Simulation summary

1. ScVMo2 [P2/m], +1.5% biaxial strain in the (010) plane: PBEsol maximum first-shell V–neighbour separation r_max 3.234 Å, strain along the (010) plane normal -1.680 %
2. rhombohedral perovskite KNbO3: mBJ computed direct band gap 3.850 eV
3. CuPt-ordered InGaP2, (0001) in-plane biaxial strain of +1.5%: GLLB-SC computed band gap 1.3 eV; vs measured: unstrained Ga0.5In0.5P (CuPt-ordered, R3m): band gap = 1.85 eV (298 K, ordered alloy, smallest gap observed)
4. CsNiAs2Te7 [C2]: PBE ΔHf -0.1 eV per atom
5. hcp Nb [P6_3/mmc]: LDA+SOC (remark: doubtful) mean magnitude of the group velocity on the Fermi surface 4.589 10⁵ m/s
6. K6TaNbSe16 [C2], +1% biaxial strain in the (001) plane: SevenNet-0 (machine-learned potential) volume 32 Å^3/atom
7. ZrSi2O6 [C222], under 6 GPa: PBEsol electron band mass 0.59 m0
8. MgZnO2 [P3m1]: r2SCAN ΔHf -2.2 eV per atom